Task: estimate the the study of a defect (r²SCAN+rVV10, against HSE06's band edges) result for Tl on Zn's site in Zn4Te3Se in P-43m.
Answer: defect formation energy E_f (EF at midgap, most favorable chemical potentials) 1.03 eV

Task: estimate the the study of a defect (r²SCAN, against HSE06's band edges) result for Cu on Sc's site in B-type Sc2O3 in C2/m.
Answer: defect formation energy E_f (EF at midgap, most favorable chemical potentials) 0.34 eV

Q: What does the study of a defect (r²SCAN, against HSE06's band edges) give for the Cu interstitial (Cu_i) in Bi14Mo5O36 in C2?
A: The defect formation energy E_f (EF at midgap, most favorable chemical potentials) is 1.01 eV and the interstitial formation energy at mid-gap (elemental reference) is 1.01 eV.

Q: What does the study of a defect (r²SCAN+rVV10, against HSE06's band edges) give for C on Te's site in Cd2TeSe in P-4m2?
A: The defect formation energy E_f (EF at midgap, most favorable chemical potentials) is 4.63 eV.

Task: estimate the the study of a defect (r²SCAN, against HSE06's band edges, with one trapped carrier's self-interaction removed) result for Cd substituting for Al (Cd_Al) in Ga3AlN4 in Cm.
Answer: defect formation energy E_f (EF at midgap, most favorable chemical potentials) 2.99 eV

Task: estimate the the study of a defect (r²SCAN, against HSE06's band edges) result for Au substituting for Mg (Au_Mg) in rocksalt MgO.
Answer: defect formation energy E_f (EF at midgap, most favorable chemical potentials) 3.62 eV

Task: estimate the the study of a defect (r²SCAN, against HSE06's band edges) result for W substituting for Cu (W_Cu) in Cu2GeTeS2 in Imm2.
Answer: defect formation energy E_f (EF at midgap, most favorable chemical potentials) 3.71 eV

Task: estimate the the study of a defect (r²SCAN+rVV10, against HSE06's band edges) result for the Na interstitial (Na_i) in Ag2CdGeTe3Se in Cm.
Answer: defect formation energy E_f (EF at midgap, most favorable chemical potentials) 0.95 eV and interstitial formation energy at mid-gap (elemental reference) -1.09 eV

Task: estimate the the study of a defect (r²SCAN, against HSE06's band edges) result for Co substituting for Ti (Co_Ti) in TiSnO4 in Cmmm.
Answer: defect formation energy E_f (EF at midgap, most favorable chemical potentials) 1.34 eV

Q: What does the study of a defect (r²SCAN, against HSE06's band edges) give for interstitial C in zinc-blende InSb in F-43m?
A: The defect formation energy E_f (EF at midgap, most favorable chemical potentials) is 4.64 eV and the interstitial formation energy at mid-gap (elemental reference) is 4.64 eV.

Task: estimate the the study of a defect (r²SCAN, against HSE06's band edges) result for the Cl interstitial (Cl_i) in cubic SrTiO3.
Answer: defect formation energy E_f (EF at midgap, most favorable chemical potentials) 5.74 eV and interstitial formation energy at mid-gap (elemental reference) 4.54 eV

Q: What does the study of a defect (r²SCAN, against HSE06's band edges, with one trapped carrier's self-interaction removed) give for K on Mg's site in rock-salt MgSe in Fm-3m?
A: The defect formation energy E_f (EF at midgap, most favorable chemical potentials) is 0.91 eV.

Q: What does the study of a defect (r²SCAN+rVV10, against HSE06's band edges) give for B substituting for C (B_C) in C5H7ON3S·3H2O in P-1?
A: The defect formation energy E_f (EF at midgap, most favorable chemical potentials) is 1.35 eV.

Task: estimate the the study of a defect (r²SCAN, against HSE06's band edges) result for Cu substituting for Hg (Cu_Hg) in HgGa4P4Se in R3m.
Answer: defect formation energy E_f (EF at midgap, most favorable chemical potentials) 0.43 eV

Task: estimate the the study of a defect (r²SCAN, against HSE06's band edges) result for the Cl interstitial (Cl_i) in CdZn3Se4 in P-43m.
Answer: defect formation energy E_f (EF at midgap, most favorable chemical potentials) 2.52 eV and interstitial formation energy at mid-gap (elemental reference) 1.22 eV

Task: estimate the the study of a defect (r²SCAN, against HSE06's band edges) result for Mn substituting for Zn (Mn_Zn) in LiNbO3-type ZnSnO3.
Answer: defect formation energy E_f (EF at midgap, most favorable chemical potentials) -1.81 eV

Q: What does the study of a defect (r²SCAN, against HSE06's band edges) give for interstitial Cu in SrCa2O3 in P-3m1?
A: The defect formation energy E_f (EF at midgap, most favorable chemical potentials) is 3.65 eV and the Cu_i formation energy (EF at midgap, elemental Cu reference) is 3.65 eV.

Task: estimate the the study of a defect (r²SCAN+rVV10, against HSE06's band edges) result for Li substituting for Ge (Li_Ge) in Sc2GeTe4 in C2/m.
Answer: defect formation energy E_f (EF at midgap, most favorable chemical potentials) -0.55 eV and formation energy of the defect on its preferred site (Fermi level at midgap, most favourable chemical potentials) -0.55 eV

Task: estimate the the study of a defect (r²SCAN, against HSE06's band edges) result for the O interstitial (O_i) in Be2Sn2AsP3 in C2.
Answer: defect formation energy E_f (EF at midgap, most favorable chemical potentials) 2.96 eV and interstitial formation energy at mid-gap (elemental reference) -2.30 eV

Q: What does the study of a defect (r²SCAN+rVV10, against HSE06's band edges) give for interstitial Fe in InGeSe3 in P-31m?
A: The defect formation energy E_f (EF at midgap, most favorable chemical potentials) is 0.44 eV and the interstitial formation energy at mid-gap (elemental reference) is 0.28 eV.

Task: estimate the the study of a defect (r²SCAN+rVV10, against HSE06's band edges) result for the Zn interstitial (Zn_i) in Ag2HgGeTe2Se2 in C2.
Answer: defect formation energy E_f (EF at midgap, most favorable chemical potentials) 1.21 eV and interstitial formation energy at mid-gap (elemental reference) -0.02 eV

Q: What does the study of a defect (r²SCAN, against HSE06's band edges) give for the Cd interstitial (Cd_i) in Cu2HgSnTe4 in I-42m?
A: The defect formation energy E_f (EF at midgap, most favorable chemical potentials) is 1.58 eV and the interstitial formation energy at mid-gap (elemental reference) is 0.74 eV.

Q: What does the study of a defect (r²SCAN, against HSE06's band edges) give for N substituting for O (N_O) in alpha-quartz SiO2 in P3221?
A: The defect formation energy E_f (EF at midgap, most favorable chemical potentials) is 2.42 eV.

Q: What does the study of a defect (r²SCAN+rVV10, against HSE06's band edges) give for Ru substituting for Ag (Ru_Ag) in Ag2HgSiTe4 in I-42m?
A: The defect formation energy E_f (EF at midgap, most favorable chemical potentials) is 2.80 eV.